Computed values

r2SCAN+rVV10 gives an N atom (bonded to N, and to Hf of the surface) of intact adsorbed N2 on am-HfO$_2$ with a surface F concentration of 6.7 at./nm² (adsorption density 0.84 nm⁻²) (remark: one small patch, and a learned potential made the glass; the surface is metastable, as it has a lower form) a bonded N–N distance of 1.09 Å, an adsorbate–substrate bond distance d(N–Hf) of 2.53 Å and a height relative to the topmost heavy atom of the surface before adsorption of -0.2 Å.